PbBi2O4 (R-3m) / rVV10 (remark: without LO-TO splitting) / highest-frequency Γ mode without LO–TO splitting 599 1/cm
MgSc3Pt2 (P4/mmm, tetragonal) / PET-MAD-S 1.6 (machine-learned potential) (remark: without LO-TO splitting) / highest-frequency Γ mode without LO–TO splitting 286 1/cm